trigonal ordered MoS$_{0.75}$Se$_{1.25}$ [P3m1, trigonal], P3m1-type order, 30% pairs of dissimilar atoms
functional: DFT (LDA)
remark: doubtful: it includes the strain energy of another functional's geometry
total energy with respect to the P3m1 configuration with 15% unlike-atom pairs: -2.361 meV atom⁻¹